Within r2SCAN+rVV10, P_Se + V_Se (same atomic plane) in a free-standing 2H-WSe₂ ML (remark: a lower bound, as the guest's own compounds aren't counted; not checked against measurements) is found to have an E_form (neutral), W-rich, P from black P of 2.66 eV and an E_form (neutral), Se-rich, P from black P of 4.28 eV. Y on S's site in free-standing monolayer 2H-MoS2 was studied in HSE06 hybrid DFT (remark: a lower bound, as the guest's own compounds aren't counted; not checked against measurements), where its defect formation energy in the neutral charge state, Mo-rich limit, hcp Y reference equals -0.29 eV and its defect formation energy in the neutral charge state, S-rich limit, hcp Y reference equals 1.17 eV.